Calculations on CCHO/Ru(10-15) with rev-vdW-DF2 yield a minimum adsorbate–surface C–Ru distance of 1.99 Å, a minimum adsorbate–surface O–Ru distance of 2.14 Å, a d(C–C) in the adsorbate of 1.42 Å, an intra-adsorbate C–H bond length of 1.10 Å and an intra-adsorbate C–O bond length of 1.35 Å.